Calculations on LaY3Cu2 (P4/mmm) with r²SCAN yield an interband ε2 at 0.5 eV of 59, an interband ε2 at 0.75 eV of 42, an interband ε2 at 1 eV of 44, an interband ε2 at 1.25 eV of 30, an interband ε2 at 1.5 eV of 22 and an interband ε2 at 2 eV of 13.
With r²SCAN, we obtain for Ca2LaSbO6 (P21/c) a principal EFG component Vzz at the Ca site of -3.29 ×10²¹ V/m², an EFG asymmetry parameter η at the Ca site of 0.70, an unsigned quadrupole coupling constant (QCC) of Ca of 3.24 MHz, a highest nuclear quadrupole resonance frequency of calcium of 0.659 MHz, a principal EFG component Vzz at the La site of -14.3 ×10²¹ V/m² and an EFG asymmetry parameter η at the La site of 0.80.
With r²SCAN+rVV10, we obtain for YAgTe2 (P-421m) an Ag 4d orbital occupancy per atom of 9.9, an occupied Ag 4d band center relative to the valence band maximum of -4.10 eV, an Y 4d orbital occupancy per atom of 1.9, a Te 5s orbital occupancy per atom of 1.7, an occupied Te 5s band center relative to the valence band maximum of -11.06 eV and a Te 5p orbital occupancy per atom of 4.7.
Calculations on HfRh4Zn2Ga (P4/mmm) with r²SCAN yield an unscreened intraband plasma energy of 3.87 eV, a lowest plasmon frequency of 14.32 eV, a solar absorptance of an opaque sample of 48 %, a luminous transmittance T_lum for a 10 nm thin film of 22 %, a width of the photon-energy range with hyperbolic dispersion of 0.00 eV and an average imaginary part of the interband relative permittivity (800–2500 nm) of 24.